First-principles data

rev-vdW-DF2 predicts that a NH<sub>3</sub> adlayer on Al-terminated tetragonal D0₂₃ ZrAl<sub>3</sub>(110) (cell cross-section 1.47 nm^2) (remark: not checked against measurements) has a mean adsorption energy per adsorbate (negative if bound) (0.7 per nm²) of -0.93 eV, a mean adsorption energy per adsorbate (negative if bound) (2.7 per nm²) of -0.78 eV, a mean adsorption energy per adsorbate (negative if bound) (4.1 per nm²) of -0.70 eV, a mean adsorption energy per adsorbate (negative if bound) (5.4 per nm²) of -0.58 eV and a mean adsorption energy per adsorbate (negative if bound) (6.1 per nm²) of -0.54 eV. RPBE-D3//r2SCAN+rVV10 gives trisilylamine adsorbed on α-cristobalite SiO2(101) with 4.9 F per nm² (coverage 0.61 per nm², intact) (remark: not checked against measurements) an adsorption energy (negative if bound) of -0.38 eV.